According to r2SCAN+SOC, a SnTa4C2P(11-20) slab (P-6m2) (8.1 Å slab) has an electron work function of 4.22 eV.